Calculated properties

When the gas-phase dissociative ionization e⁻ + BBr2I → BBrI + Br⁺ + 2 e⁻ is calculated with ωB97M-V//ωB97X-D3(BJ) (remark: not checked against measurements), the thermochemical threshold at 0 K is 15.92 eV.
We ran r2SCAN-D4//ωB97X-D3(BJ) on the gas-phase dissociative ionization e⁻ + WCl6 → WCl5 + Cl⁺ + 2 e⁻ (remark: not checked against measurements) and found that its thermochemical threshold at 0 K is 15.48 eV.
We ran CCSD(T)//ωB97X-D3(BJ) on the gas-phase dissociative ionization e⁻ + Cp → C5H4 (SMILES [C]1C=CC=C1) + H⁺ + 2 e⁻ (parent molecule: cyclopentadienyl radical) (remark: not checked against measurements) and found that its thermochemical threshold at 0 K is 18.42 eV.
When Zr(OH)3⁺ formation from gas-phase ZrF(OH)3 (e⁻ + ZrF(OH)3 → Zr(OH)3⁺ + F + 2e⁻) is calculated with B2GP-PLYP-D3(BJ)//ωB97X-D3(BJ) (remark: not checked against measurements), the thermochemical threshold at 0 K is 13.03 eV.
We ran B2GP-PLYP-D3(BJ)//ωB97X-D3(BJ) on the gas-phase dissociative ionization e⁻ + acnac → CH3CCHC(O)CH3⁺ + NMe + 2 e⁻ (parent molecule: the neutral radical of the 4-methylamino-3-penten-2-onato ligand) (remark: not checked against measurements) and found that its thermochemical threshold at 0 K is 11.38 eV.
When the gas-phase dissociative ionization e⁻ + Rh(iPr-amd)(CO)2 → Rh(iPr-amd)(CO)⁺ + CO + 2 e⁻ (iPr-amd: N,N'-diisopropylacetamidinato) is calculated with r2SCAN-D4//ωB97X-D3(BJ) (remark: not checked against measurements), the thermochemical threshold at 0 K is 9.09 eV.
We ran B2GP-PLYP-D3(BJ)//ωB97X-D3(BJ) on the gas-phase dissociative electron attachment e⁻ + Co(NH2)2 → Co(NH2) + NH2⁻ (remark: not checked against measurements) and found that its thermochemical threshold at 0 K is 3.11 eV.
When the reaction H3PO3(g) + e⁻ → HOPHO⁻(g) + OH(g) (parent molecule: phosphonic acid) is calculated with CCSD(T)//ωB97X-D3(BJ) (remark: not checked against measurements), the thermochemical threshold at 0 K is 3.18 eV.
We ran B2GP-PLYP-D3(BJ)//ωB97X-D3(BJ) on the gas-phase dissociative electron attachment e⁻ + GeBrI3 → GeI3 + Br⁻ (remark: not checked against measurements) and found that its thermochemical threshold at 0 K is -0.30 eV.
We ran B2GP-PLYP-D3(BJ)//ωB97X-D3(BJ) on ion-pair production in the gas phase (e + Rh(O)H → RhO⁺ + H⁻ + e) (remark: not checked against measurements) and found that its thermochemical threshold at 0 K is 10.65 eV.
When the ionizing collision of an electron with a free Zr(O)H molecule producing ZrH + O⁺ + 2e is calculated with ωB97M-V//ωB97X-D3(BJ) (remark: not checked against measurements; a ground state's spin is unsure), the thermochemical threshold at 0 K is 21.65 eV.
When the gas-phase dissociative ionization e⁻ + BF3(NCMe) → BF3 + MeCN⁺ + 2 e⁻ (NCMe: acetonitrile) is calculated with ωB97M-V//ωB97X-D3(BJ) (remark: not checked against measurements), the thermochemical threshold at 0 K is 12.17 eV.
We ran B2GP-PLYP-D3(BJ)//ωB97X-D3(BJ) on the GaH2(OH2) + H⁻ channel of DEA to gaseous GaH3(OH2) (remark: not checked against measurements) and found that its thermochemical threshold at 0 K is 2.94 eV.
When the NH2⁻ + HfCl(NH2)2 fragmentation channel in DEA to gaseous HfCl(NH2)3 is calculated with CCSD(T)//ωB97X-D3(BJ) (remark: not checked against measurements), the thermochemical threshold at 0 K is 3.87 eV.
When the gas-phase dissociative electron attachment e⁻ + AlMe2(AsH3) → AlMe2⁻ + AsH3 is calculated with CCSD(T)//ωB97X-D3(BJ) (remark: not checked against measurements), the thermochemical threshold at 0 K is -0.70 eV.
When the reaction SiCl3(NiPr2)(g) + e⁻ → SiCl3⁻(g) + NiPr2(g) is calculated with r2SCAN-D4//ωB97X-D3(BJ) (remark: not checked against measurements), the thermochemical threshold at 0 K is 1.01 eV.